[PBEsol ΔSCF on r2SCAN+rVV10 geometries] surface-fluorinated monoclinic HfO₂(001) bearing 7.6 bridging fluorine atoms per square nanometer, C atom (bonded to 2 C and N) of intact adsorbed aniline, areal coverage of 0.95 per square nanometer (remark: its lab check passed, but had no case like this; one of several forms of this termination; the surface is metastable, as it has a lower form): C 1s BE (vs. E_vac of the adsorbate-free surface, one-point calibration to experiment) = 291.39 eV
[r2SCAN+rVV10] SiO₂(101) (α-cristobalite, 4.9 single silanols/nm²), band of the antisymmetric deformation of CH3 bonded to O (6 modes per cell) at the reacting site before the step O-Hf(OMe)3* → O-HfH(OMe)2* + H2C=O (earlier: Hf(OMe)4 monomer binds at O-H and loses OMe as MeOH), lateral cell size 1.6 nm² (remark: such values missed their lab check in r2SCAN+rVV10): lowest harmonic normal-mode frequency within the band = 1485 cm-1, harmonic frequency ω of the band's highest-frequency mode = 1490 cm-1
[DFT-r2SCAN] Ti3SiC2 (P63/mmc), O trapped at a vacancy of C, O next to 6 Ti (remark: rough, from a coarse k-mesh): relaxation volume = -2.4 Å3
[HISS] interstitially incorporated H close to where the Al₂O₃ film meets the 4H-SiC(0001) substrate, 4.6 Å into the amorphous Al2O3 from interface 2, the C face, (000-1), of 4H-SiC against Al2O3, bonded to 1 O at charge +1, bonded to 1 O at charge -1, Fermi level at the VBM of 4H-SiC, against H2 molecules (remark: one site in one model; not converged with the cell's size; not checked against measurements): E_f (q = +1) = -0.96 eV
[r2SCAN+rVV10 on rev-vdW-DF2 geometries] bare Al(111) substrate, ordered monolayer of the phosphonic acid C6H7O3P (R-PO(OH)2 → RPO3* + H2, R = phenyl), 4.84 molecules/nm², 2 per cell (remark: not checked against measurements; a thicker slab binds a little more weakly; the molecules pull a cation off the surface, and may etch it): ΔE_rxn per molecule (vs uncoated surface + gas, negative if favourable) = -4.32 eV
[DFT-r2SCAN] barium metatitanate (P4mm), brittle cleavage parallel to the (101) crystallographic plane, tetragonal perovskite structure, cleaved between planes 0.05 Å apart, O-terminated on both sides (remark: in r2SCAN the structure is unstable, or nearly so, even before it's strained): unrelaxed E_sep (opening δ = 1.4 Å) = 2.641 J/m², unrelaxed E_sep (opening δ = 1.9 Å) = 3.245 J/m², unrelaxed E_sep (opening δ = 2.6 Å) = 3.699 J/m², unrelaxed E_sep (opening δ = 3.6 Å) = 3.934 J/m²
[PBEsol ΔSCF on r2SCAN+rVV10 geometries] adsorbate-free Ir(111), C atom (in C5H7O2; bonded to O and 2 C; one of 2 alike) of the adsorbed product of the step Cu(acac)2 → Cu(acac)* + acac*, areal coverage of 0.98 per square nanometer (remark: its lab check passed, but had no case like this; the product may have lower forms): C 1s BE (vs. EF, one-point calibration to experiment) = 285.61 eV
[DD-PBE0 on HSE06 geometries] monoclinic ZrO2 (P21/c), Al on Zr's site next to Cl on O's site, charge -1, spin 1/2, on the O site with 3 Zr at a mean 2.09 Å, about C1 symmetry: integrated spin density summed over all Al sites = 0.00 electrons, integrated spin density summed over all Cl sites = 0.01 electrons, integrated spin density summed over all O sites = 0.29 electrons, integrated spin density summed over all Zr sites = 0.70 electrons
[PBEsol on HSE06 geometries] α-aluminum(III) oxide (R3̄c), F substitutional on O adjacent to a Zr substitutional on Al, charge +1, spin 1/2, about C1 symmetry, nucleus: F with 2 Al at 1.79 to 1.98 Å and 1 Zr at 2.12 Å, part of the defect, 2.12 Å from the atom with the most spin: spin density integrated over the atom's Voronoi cell = 0.083 electrons
[r2SCAN+rVV10//rev-vdW-DF2] CH₃OH* → CH₂OH* + H* on Ru(0001) precovered with 1.3 dmpd nm⁻², 1.59 nm² cell, dmpd: 2,4-dimethylpentadienyl (remark: the same calculation in rev-vdW-DF2 missed its lab check on clean surfaces' barriers; any barrier to entering the layer is left out): TS energy vs. gas-phase reactant = -0.12 eV
[one-shot HSE06 on r2SCAN+rVV10 orbitals and geometries] a free-standing (111) film of 6 cation layers cut from polar orthorhombic (Pca21) Hf0.5Zr0.5O2, polar axis c, Hf and Zr in alternate planes, 1×2 cell, with 2 × (OH⁻ added on the positive face and H⁺ added on the negative face), doped with 2 Y for Hf and 1 O vacancy per 91 Å² cell, dopants in the outermost cation layer at the polarization's positive face (remark: not checked against measurements; includes a lasting rearrangement of the host; sensitive to the arrangement of H; the k-mesh can miss a band edge): ionization potential E_vac − E_VBM at the positively polarized surface = 7.44 eV, IE of the P⁻ face = 7.03 eV, EA (positive polar face) = 1.82 eV, electron affinity (EA) on the face with negative polarisation charge = 1.41 eV, calculated energy band gap (counting any surface states) = 5.62 eV
[DFT-r2SCAN] niobium(III) nitride (P6̄m2), vacancy-mediated migration of Ir, N-site substitutional–vacancy pair, vacancy also on the N site (remark: not checked against measurements): solute–vacancy binding enthalpy at 0 K (positive when the pair is bound) = 1.15 eV
[HSE06 on r2SCAN geometries] elemental silicon (Fd3̄m), substitutional Rh on the Si site at the 90° Shockley partial dislocation, Burgers vector 1/6⟨112⟩, line along ⟨110⟩, glide plane (111), core structure: glide set, with the single-period reconstruction, one defect per 15.4 Å of line (remark: the same calculation in r2SCAN missed its lab check): defect–dislocation binding energy at EF = EV + 0.1 eV, positive for attraction = 0.74 eV, defect–dislocation binding energy at EF = EV + 0.98 eV, positive for attraction = 1.77 eV
[DFT-HSE06] Cl on the N sublattice in amorphous HfO₂/amorphous SiO₂ between TiN(001) electrodes with 1.7 excess O per square nanometre, in the electrode's outer plane at interface 1 (with the amorphous HfO2), at a site bonded to 5 Ti, 8.6×10¹³ per cm² (remark: one site in one model): qB(Cl), the net Bader charge = -0.79 e
[DFT-PBEsol] HfO₂ in the polar orthorhombic Pca2_1 structure with N substituted on 3.12% and H on 3.12% of the anion sites, stress-free Hf₃₂O₆₀N₂H₂ cell, monodomain, 1 = long axis, 3 = polarization direction with fluorite as the nonpolar reference (remark: not checked against measurements): d33 = -1.2 pm/V, d31 = -2.4 pm/V, d32 = -2.0 pm/V, d15 = -2.5 pm/V, d24 = 7.0 pm/V, d33,f (clamped film, along c) = -2.62 pm/V
[harmonic transition-state theory on RPBE//rev-vdW-DF2] splitting of CH₂CHCH* into C₂H₂* and CH₂* on the NiAl(100) surface with aluminum as the outermost layer: log10 k_fwd (s⁻¹) at 200 °C = 0.7, log10 k_fwd (s⁻¹) at 300 °C = 2.9, log10 k_fwd (s⁻¹) at 400 °C = 4.5, log10 kb (s⁻¹ per site, unit coverages) at 300 °C = -1.6
[optB88-vdW//rev-vdW-DF2] reaction HfCp2* + H* → Hf(Cp)* + CpH* on Hf/N-terminated HfN(100) (remark: this method puts whole depositions too far uphill): reaction energy with each species adsorbed separately = 0.79 eV
[r2SCAN+rVV10] (110) surface of rutile (P42/mnm) GeO2, Δμ(H2O) of -1.5 eV w.r.t. an isolated water molecule at 0 K, minimum-energy termination located (remark: this method missed its lab check): surface energy = 1.30 J/m²
[HSE06-D3(BJ)//r2SCAN+rVV10 with a CCSD(T) cluster correction] Ge(110) covered by 1 ML F (one per top Ge atom), etch step (*Ge)(*GeF)GeF2 + H(g) → (*Ge)GeHF2 + *GeF• (H• breaking the Ge-Ge chain bond; once the site has reacted with 1 F2), lateral cell area of 1.36 nm² (remark: not checked against measurements): reaction energy relative to the separated reactants = -1.41 eV
[rev-vdW-DF2] amorphous InGaZnO₄ surface with 6.9 OH groups per nm², band of the symmetric Mo-O stretch of O bonded to Mo (one mode per cell) at the reacting site after the step O-H* + MoO2Cl2 → O-MoO2Cl* + HCl, lateral cell size 1.2 nm² (remark: not checked against measurements; one small patch, and a learned potential made the glass; the product may have lower forms): infrared intensity per cell for polarization perpendicular to the surface = 28 km/mol
[r2SCAN on HSE06 geometries] 4H-SiC (P63mc), Cl on C's site next to vanadium (V, which isn't a vacancy) on Si's site, 4H polytype, charge +2, spin 1, on the quasi-cubic site of C and the quasi-cubic site of Si, about C3v symmetry, nucleus: V with 4 C at 1.98 to 2.41 Å and 1 Cl at 2.35 Å, part of the defect and with the most spin (remark: transition-metal guests' couplings missed their lab check; the orbital term is left out, and may be large): Fermi contact contribution to the ⁵¹V hyperfine coupling = -51.9 MHz, ⁵¹V anisotropic hyperfine coupling constant b (A∥ = A_iso + 2b) = 36.0 MHz
[transition-state theory on PBEsol] single Al atom adsorbed on Pd(100) (remark: the same calculation in r2SCAN+rVV10 missed its lab check on barriers): surface-diffusion hop rate per path, lowest-barrier direction, 25 °C = 2.2e-08 s⁻¹, surface-diffusion hop rate per path, lowest-barrier direction, 100 °C = 0.00030 s⁻¹, surface-diffusion hop rate per path, lowest-barrier direction, 250 °C = 15 s⁻¹, surface-diffusion hop rate per path, lowest-barrier direction, 400 °C = 6300 s⁻¹
[TASK] an O vacancy with added 2 H near the interface of Al-doped HfO2/SiO2 on Si(001), 0.5 Å into the amorphous SiO2 from interface 2, the first interface of SiO2 with HfO2 (remark: one site in one model; one charge is only metastable; the passivant doesn't stay bonded at the defect; the same calculation in HSE06 missed its lab check): Fermi energy relative to the Si VBM at which charge states +2 and 0 are equally stable = -0.80 eV
[r2SCAN+rVV10] a single W adatom on Ta(110) with Zn in a quarter of its top layer (remark: the added element's arrangement is assumed): nearest-neighbor Ta distance at the saddle point of the minimum-barrier hop = 2.38 Å, Δz from the clean surface's topmost atom, at the saddle point of the hop with the lowest activation energy = 1.62 Å, net Bader charge at the saddle point of the lowest-energy hopping path = -0.46 e, unsigned Hirshfeld spin moment of the adatom in the transition state for the easiest hop = 0.57 Bohr magnetons
[RPBE ΔSCF on r2SCAN+rVV10 geometries] bare Cu(111), surface Cu atom (bonded to 9 Cu, and to F of the adsorbate; 0.1 Å above the adsorbate-free surface's top heavy atom; one of 2 alike) beside intact adsorbed GaF3, coverage 1.14 per nm² (remark: its lab check passed, but had no case like this): Cu 2p3/2 BE (vs. EF, one-point calibration to experiment) = 932.35 eV, Cu 2p3/2 binding energy shift relative to the substrate peak = -0.46 eV
[TASK] near-interfacial H_i defect in an a-La₂O₃/a-SiO₂ stack, 1.6 Å deep in the a-La₂O₃ layer measured from interface 1, with bonds to 1 La and 1 O when charged +1, and to 3 La when charged -1 (remark: one site in one model; a metastable level in HSE06; the H stays a proton, with its electrons on the stack's own atoms; not converged with the cell's size; its depth differs with its charge; the same calculation in HSE06 missed its lab check): (0/-1) charge transition level above the a-La₂O₃ VBM = 1.07 eV
[LAK on r2SCAN geometries] C2/m β-Ga₂O₃ with 4.17% Pb-for-Ga substitution (1.6×10²¹ dopants per cm³), ordered neutral dopants, site CN = 6 (O neighbors), undoped-host lattice (r2SCAN), site sym. m, w/o SOC (remark: not checked against measurements; another form is close in energy, and other methods may prefer it): calculated mean energy of the minority-spin Pb s level in the gap (above the valence band edge) = 3.15 eV, calculated bottom of the minority-spin Pb s level in the gap (above the valence band edge) = 2.77 eV, calculated top of the minority-spin Pb s level in the gap (above the valence band edge) = 3.27 eV, filling of the minority-spin Pb s level in the gap = 0.0 %, share on Pb of the minority-spin Pb s level in the gap = 38 %
[HSE06 ΔSCF on r2SCAN+rVV10 geometries] GaN(0001) with three NH₂ and one NH₃ per four outermost Ga atoms, one on each, C atom (in C2H3O2, which has no bond to the surface; bonded to 2 O and C) of reacted acetic acid (split into C2H3O2 (with no bond to the surface) and H (on N)), areal coverage of 0.95 per square nanometer (remark: not checked against measurements; the slab has an unscreened polarization field; other products may be lower): C 1s binding energy shift relative to C bonded to 2 O and C in gas-phase AcOH = -3.47 eV
[r2SCAN ΔSCF on r2SCAN+rVV10 geometries] hydroxylated wurtzite ZnO(0001), with 5.6 bridging OH per nm², surface Zn atom (bonded to 4 O; 1.3 Å below the adsorbate-free surface's top heavy atom; one of 4 alike) beside reacted GaEt3 (split into C4H10Ga (on O) and C2H5 (on Zn)), coverage 0.92 per nm² (remark: its lab check passed, but had no case like this; the slab has an unscreened polarization field; the slab's own field lowers the top's lines by roughly 0.2 eV against the substrate's; other products may be lower): Zn 2p3/2 binding energy shift relative to the substrate peak = 0.44 eV, Zn 2p3/2 initial-state shift vs. the substrate line = 0.26 eV
[ωB97M-V//ωB97X-D3(BJ)] formation of Mo(HCOO)(OH)Cl₄ from MoOCl₄ and HCOOH via gas-phase addition (remark: not checked against measurements): activation enthalpy at 298 K relative to the separated reactants on the singlet surface = 105.5 kJ mol⁻¹
[DFT-HSE06] Si vacancy near the SiO₂/Si₀.₇₅Ge₀.₂₅(001) interface (Si₀.₇₅Ge₀.₂₅ strained to Si), 0.9 Å from interface 1 on the Si₀.₇₅Ge₀.₂₅ side, at a site with 2 O and 2 Si nearest neighbours (remark: one site in one model; one charge is only metastable; the defect moves or rebonds away from this site; includes a wider rearrangement of the stack; its rebonding leaves an atom further out short of a bond; this method missed its lab check; includes rebonding): vertical charge transition level above the Si₀.₇₅Ge₀.₂₅ VBM (charge -2 → -1) = 0.35 eV, ionic relaxation energy in charge state -1 after a vertical transition from charge state -2 = 0.71 eV, ΔQ (-1/-2) = 29.1 amu^½ Å
[r2SCAN+rVV10//rev-vdW-DF2] C₂H₅(ads) on Ni₂Al₃(101̄1) with Al termination (remark: the same calculation in rev-vdW-DF2 missed its lab check): formation energy with CH₄(g) and H₂(g) as reference states = 0.55 eV